Computed values

r2SCAN meta-GGA predicts that the HfMo₂/AlSb (001) contact has an interfacial energy of 0.83 J/m².
r2SCAN meta-GGA gives the TaC/Ge (111) contact an interfacial energy of 1.30 J/m².
r2SCAN meta-GGA predicts that the Ti₃Pd₅/GaP (110) contact has an interfacial energy of 0.41 J/m².
r2SCAN meta-GGA predicts that the VP/GaN (000-1) contact has an interfacial energy of 1.55 J/m².
r2SCAN meta-GGA predicts that the WP₂/GaN (0001) contact has an interfacial energy of 1.86 J/m².
r2SCAN meta-GGA predicts that CoAl on ZnO(0001) has an interfacial energy of -1.81 J/m².
r2SCAN meta-GGA predicts that the VP₄/InAlAs₂ (001) contact has an interfacial energy of 1.01 J/m².
r2SCAN meta-GGA gives the TiNi/InGaAs₂ (001) contact an interfacial energy of 0.24 J/m².
r2SCAN meta-GGA predicts that the ScAg/Si (111) contact has an interfacial energy of -0.20 J/m².
r2SCAN meta-GGA gives the TiN/ZnO (10-10) contact an interfacial energy of -0.11 J/m².
r2SCAN meta-GGA gives the V₃Si/Si (001) contact, with segregated Y an interfacial energy of 0.75 J/m².
r2SCAN meta-GGA gives the Nb₃Rh/H-terminated diamond (001) contact an interfacial energy of 2.59 J/m².